Simulation summary

formula & system & method & result \\
\hline
polar o-ZrO2 co-doped on the cation sublattice with Sc (6.25%) and Ta (6.25%) & zero stress, one Zr28Sc2Ta2O64 SQS supercell, coherent switching path through the t-phase & r2SCAN+rVV10 & average volume per cation in the transition-state structure 33.73 Å3; calculated Eg (at the transition state) 4.34 eV \\
Mg-Ta co-doped wurtzite AlN with 25% Mg and 12.5% Ta on the cation sites & zero stress, single Al30Mg12Ta6N48 SQS, lowest-energy unconstrained switching path found, 48 f.u. reversed & r2SCAN+rVV10 & average volume per cation in the transition-state structure 21.61 Å3; c/a at the transition state 1.330; calculated Eg (at the transition state) 1.58 eV \\